DFT results

(111) superlattice composed of the perovskites SrTiO₃ and CaTiO₃, 3 and 1 cation planes in turn, stress-free, space group P1, pseudocubic axes a ≤ b ≤ c, single domain at 0 K and fixed strain | LDA (remark: the same calculation in r2SCAN+rVV10 missed its lab check; functionals disagree over twofold along one direction; functionals disagree on how polar it is; the cell is polar, so this may be a frozen ferroelectric's response; its symmetry isn't settled; omits the quantum motion that keeps real SrTiO3 non-polar) | mean zero-frequency dielectric permittivity ε(0) 226 | static ε_r normal to the layers 291 | static dielectric constant ε_0 in the a direction 329 | static permittivity ε_b 143 | static k value in the c direction 206
non-crystalline In-Zn oxide of metal composition In:Zn = 1:2, O atom (bonded to 1 In and 3 Zn; 3.29 Å from the defect) at an O vacancy (charge 0; the missing O was bonded to 3 In and 1 Zn; nearest metals In at 1.2 Å, Zn at 2.1 Å, In at 2.3 Å, In at 3.1 Å and In at 3.2 Å) | r²SCAN (remark: such values missed their lab check; a learned potential made the glass; the structure isn't a minimum in HSE06) | ¹⁷O NMR quadrupolar coupling parameter C_Q 1.28 MHz | asymmetry parameter of the nuclear quadrupole interaction 0.72
cubic rhodium metal (Fm-3m), Zr–vacancy pair moving on the Rh sublattice, path: the lowest for long-range travel | RPBE (remark: the same calculation in PBEsol missed its lab check) | lowest principal component of the activation elastic dipole tensor, transition state minus the orientation average of the ground state (positive if the crystal expands) -2.5 eV | intermediate principal value of the saddle-point elastic dipole tensor relative to the orientation-averaged ground state (positive = expansive) 3.6 eV | largest principal value of the saddle-point elastic dipole tensor relative to the orientationally averaged ground-state dipole tensor (positive for lattice expansion) 13.3 eV
gas-phase elimination of an atomic fluorine anion from InF(NH₂)⁻ to leave In(NH₂) | ωB97M-V//ωB97X-D3(BJ) (remark: not checked against measurements) | fragmentation energy at 0 K 2.19 eV
α-cristobalite SiO₂(101) with 4.9 single Si-OH groups per nm², reaction O-H* + WF6 → O-WF5* + HF (first ligand exchange), A = 1.63 nm² per surface cell | RPBE//r²SCAN+rVV10 (remark: r2SCAN+rVV10 missed its lab check on barriers) | activation barrier relative to the adsorbed state 1.29 eV | ΔE_TS with reactants at infinite separation as reference 1.50 eV | reverse barrier height with respect to the products in their adsorbed state 0.87 eV | overall kinetic barrier for reaction and desorption (largest cumulative climb between any state and a later one) 1.50 eV
clean Si(001) 2×1, reaction H2O(g) → OH* + H* (dissociative adsorption; OH goes to the Si atom and H to the Ge atom) at the two atoms of one dimer (bare Si and bare Ge), A = 2.36 nm² per surface cell | transition-state theory on HSE06-D3(BJ)//r²SCAN+rVV10 (remark: r2SCAN+rVV10 missed its lab check on barriers) | log10 of the rate constant in s⁻¹ from the adsorbed state at 800 °C 10.1 | log10 of the rate constant in s⁻¹ from the adsorbed state at 1000 °C 10.5
4H-silicon carbide (P6₃mc), (Hᵢ–Sc_Si) defect complex, 4H polytype, charge 0, Cs symmetry, local vibrational mode: the 3rd highest of 4, a bend or wag of H across its bond to C | r²SCAN (remark: may lie within the host's longitudinal optical band) | proportion of the vibrational mode's kinetic energy localised on the hydrogen of the defect 0.74 | inclination to the c axis of the motion of the hydrogen atom in the defect 90 deg
B-niobium(V) oxide (C2/c), P_O, occupying 4e with 2 Nb neighbours at an average 1.93 Å | r²SCAN with HSE06 band edges (remark: a charge may not be stable; an unsure finite-size correction; the host's gap is unsure; this method missed its lab check) | transition level ε(7+/5+) measured from the VBM 3.11 eV | transition level ε(7+/5+) measured down from the CBM 0.95 eV
amorphous HfO₂ with 6.7×10¹⁴ OH/cm², reaction Mo(C6H6)2 → Mo(C6H6)* + C6H6, 1.19 nm² periodic slab, gas held at 10 Pa | transition-state theory on rev-vdW-DF2//r²SCAN+rVV10 (remark: this method missed its lab check on sticking probabilities; a lower path may exist; one patch of a glass that a learned potential made; the saddle covers only part of the step; the saddle may be that of another motion) | Arrhenius parameter E_a for the rate constant from the adsorbed state at 250 °C 1.58 eV | decadic logarithm of the rate coefficient in s⁻¹ for reaction out of the adsorbed state at 250 °C -2.5 | lg(k_rev/s⁻¹), T = 250 °C 10.6
the gas-phase dissociative electron attachment e⁻ + TiCpMe3 → TiMe3 + Cp⁻ | B2GP-PLYP-D3(BJ)//ωB97X-D3(BJ) (remark: not checked against measurements) | thermochemical threshold at 0 K 2.19 eV
a-InGaZnO₄ (cooling rate 270 K/ps), O atom (bonded to 1 In and 2 Ga at 1.86 to 2.07 Å), quenched, defect-free, sample ID 8 | r²SCAN (remark: such values missed their lab check; a learned potential made the glass) | ¹⁷O NMR quadrupolar coupling parameter C_Q 5.62 MHz | asymmetry parameter of the nuclear quadrupole interaction 0.63
the reaction SiH* → H* + Si* on Mo(110) | optB88-vdW//rev-vdW-DF2 (remark: not checked against measurements) | ΔE_rxn (species adsorbed separately) -0.34 eV
In2O3 (Ia-3) with Sn on 3.12% of the In sites (9.5×10²⁰ cm⁻³), periodic array of neutral dopants, site beside 6 O, at the undoped r2SCAN lattice, site symmetry -3, no spin-orbit coupling | r²SCAN (remark: not checked against measurements; another form is close in energy, and other methods may prefer it) | Fermi level relative to the conduction band minimum in the rigid-band model of the undoped host with the same number of electrons 1.207 eV | DOS(E_F) of the pristine host under equivalent rigid-band electron doping 1.6e+21 per eV per cm³
c-boron nitride, C_N, charge 0, spin 1/2, about C3v symmetry, nucleus: C with 4 B at 1.56 to 1.74 Å, part of the defect and with the most spin | r²SCAN on HSE06 geometries (remark: in a test radical the isotropic part was over 25% off the all-electron value) | A_iso(¹³C) 38.7 MHz | b(¹³C) (where A∥ = a + 2b) 40.2 MHz
Si(100)-(2×1):Cl with one Cl on each dimer atom, etch step (*Si)2SiCl2 → the surface without it + SiCl2(g) (SiCl2 leaving; once the site has reacted with 1 Cl2), surface area of 1.18 nm² per cell | rev-vdW-DF2//r²SCAN+rVV10 (remark: not checked against measurements; includes the strain of a crowded layer) | ΔE_rxn before desorption of the products 0.90 eV
a-In–Ga–Zn–O with cation ratio In:Ga:Zn = 2:1:1, O atom (bonded to 1 In, 1 Ga and 2 Zn at 1.88 to 2.40 Å), quenched, defect-free, sample ID 3 | LAK on r²SCAN geometries (remark: such values missed their lab check; a learned potential made the glass) | ¹⁷O NMR quadrupolar coupling parameter C_Q 3.60 MHz